Calculated properties

| crystal | case | theory | remark | NQCC C_Q for ¹⁷O [MHz] |
|---|---|---|---|---|
| amorphous In-Ga-Zn oxide (In:Ga:Zn = 1:3:2) | O atom (bonded to 2 In, 1 Ga and 1 Zn; 2.67 Å from the defect) at an O vacancy holding one H (charge -1; as H on metal; the missing O was bonded to 2 In, 1 Ga and 1 Zn; nearest metals Ga at 2.1 Å, In at 2.2 Å, Zn at 2.2 Å, In at 2.4 Å and Zn at 3.2 Å) | LAK on r²SCAN geometries | such values missed their lab check; a learned potential made the glass; it may ionize in a larger cell; metals trap two of the electrons, and in HSE06 such forms are almost never as stable as charge +1 | 2.51 |